Task: estimate the optB88-vdW//r²SCAN+rVV10 result for the reaction N-H* + HfCp(NMe2)3 → N-Hf(C5H5)(NMe2)2* + HNMe2 (HfCp(NMe2)3 = (cyclopentadienyl)tris(dimethylamido)hafnium) on TiN(111) capped with a complete NH layer in place of the next N layer (0.93 nm² periodic slab model) (remark: r2SCAN+rVV10 missed its lab check on barriers; a higher saddle may lie on the way; crowded by its periodic images; the saddle covers only part of the step).
Answer: activation barrier relative to the adsorbed state 1.69 eV and apparent barrier (transition state vs. separated reactants) 0.58 eV

Task: estimate the transition-state theory on rev-vdW-DF2//r²SCAN+rVV10 result for the reaction SiMe2(nOct)(NMe2) → SiMe2(nOct)* + NMe2* (SiMe2(nOct)(NMe2) = (dimethylamino)dimethyl(octyl)silane) on amorphous HfO₂ film surface with an areal OH density of 6.7/nm² (2.39 nm² supercell, gas pressure 10 Pa) (remark: this method missed its lab check on sticking probabilities; includes a rearrangement of the surface; one patch of a glass that a learned potential made; other bonds change too; the product can fall back, so it assumes a further step that takes 1 s; with estimated vibrations).
Answer: log10 of the net rate per site in s⁻¹ at 150 °C, ignoring competing reactions -14.1, log10 of the net rate per site in s⁻¹ at 250 °C, ignoring competing reactions -13.8, log10 of the net rate per site in s⁻¹ at 350 °C, ignoring competing reactions -14.7 and log10 of the net rate per site in s⁻¹ at 450 °C, ignoring competing reactions -15.3

Task: estimate the r²SCAN+rVV10 result for tricarbonyl(cycloheptatriene)molybdenum adsorbed on a full inhibitor layer of butanethiol (bound by BuSH → C4H9S* + ½ H2; 6.1 per nm²), less one molecule per cell, on W (110), bare (1.48 nm² periodic slab model) (remark: not checked against measurements; it binds more strongly between the inhibitors; the reference layer relaxed to a lower form).
Answer: adsorption energy for molecular (undissociated) adsorption, negative if favorable -0.74 eV

Task: estimate the transition-state theory on optB88-vdW//r²SCAN+rVV10 result for the reaction Ru(acac)3 → Ru(acac)2* + acac* (Ru(acac)3 = tris(acetylacetonato)ruthenium) at a full inhibitor layer of acetic acid (bound by AcOH → C2H3O2* + ½ H2; 7.6 per nm²) on Ru (0001), bare (1.57 nm² supercell, gas pressure 10 Pa) (remark: not checked against measurements; a surface atom is drawn up, over an unknown barrier; from a constrained structure, not a true saddle; the final products' energy is unknown; with estimated vibrations).
Answer: log10 of the net rate per site in s⁻¹ at 150 °C, ignoring competing reactions -60.1, log10 of the net rate per site in s⁻¹ at 250 °C, ignoring competing reactions -50.0 and log10 of the net rate per site in s⁻¹ at 350 °C, ignoring competing reactions -43.1

Q: What does transition-state theory on optB88-vdW//r²SCAN+rVV10 give for the reaction O-H* + Ru(tmm)(CO)3 → O-Ru(CO)3(tmm·H)* (Ru(tmm)(CO)3 = tricarbonyl(trimethylenemethane)ruthenium) at a full inhibitor layer of butanethiol (bound by BuSH → C4H9S* + H*; 0.7 per nm²) on dried amorphous SiO2, with strained, exposed Si and 1.4 free OH per nm² (1.45 nm² cell, gas at 10 Pa) (remark: not checked against measurements; from a constrained structure, not a true saddle; one patch of a glass that a learned potential made; the slab has a lower form; the true top may be higher; with estimated vibrations)?
A: The log10 of the backward rate constant (s⁻¹) at 250 °C is 0.7.